{"formula": "AlN", "case": "calcium at the aluminum position paired with zinc at the aluminum position, charge 0, spin 1, about C1 symmetry, nucleus: N with 3 Al at 1.90 to 1.94 Å and 1 Ca at 2.23 Å, with the most spin", "xc": "HSE06", "isotropic ¹⁴N hyperfine coupling a [MHz]": 11.4, "axial ¹⁴N hyperfine coupling b (A∥ = a + 2b) [MHz]": 17.8, "quadrupole coupling eQVzz/h of ¹⁴N [MHz]": 5.17, "field-gradient asymmetry η": 0.01, "net spin on the atom (in its Voronoi cell) [electrons]": 0.751, "net s spin on the atom (in its PAW sphere) [electrons]": 0.018}
{"formula": "c-BN", "case": "carbon at the nitrogen position paired with a hydrogen interstitial, charge -1, spin 1/2, about Cs symmetry, nucleus: N with 4 B at 1.55 to 1.56 Å, 3.61 Å from the atom with the most spin, mean of 2 alike", "xc": "r2SCAN on HSE06 geometries", "remark": "this charge is never the stable one; in a test radical the isotropic part was over 25% off the all-electron value", "isotropic ¹⁴N hyperfine coupling a [MHz]": 16.0, "axial ¹⁴N hyperfine coupling b (A∥ = a + 2b) [MHz]": 0.45}
{"formula": "GaN", "case": "boron at the gallium position paired with interstitial gallium, charge 0, spin 1/2, about Cs symmetry, nucleus: N with 1 B at 1.32 Å and 2 Ga at 1.88 Å, with the most spin", "xc": "DD-PBE0 on HSE06 geometries", "isotropic ¹⁴N hyperfine coupling a [MHz]": 13.4, "axial ¹⁴N hyperfine coupling b (A∥ = a + 2b) [MHz]": 17.1, "net spin on the atom (in its Voronoi cell) [electrons]": 0.314}
{"formula": "beta-Si3N4", "case": "silicon antisite on the nitrogen site paired with titanium at the silicon position, charge +2, spin 3/2, on the N site with 3 Si at a mean 1.74 Å, about Cs symmetry, nucleus: N with 3 Si at 1.72 to 1.76 Å, 3.34 Å from the atom with the most spin, mean of 2 alike", "xc": "HSE06", "remark": "the ground state is unsure", "isotropic ¹⁴N hyperfine coupling a [MHz]": 5.09, "axial ¹⁴N hyperfine coupling b (A∥ = a + 2b) [MHz]": 0.58, "quadrupole coupling eQVzz/h of ¹⁴N [MHz]": -2.38, "field-gradient asymmetry η": 0.16, "net spin on the atom (in its Voronoi cell) [electrons]": 0.040, "net s spin on the atom (in its PAW sphere) [electrons]": 0.005}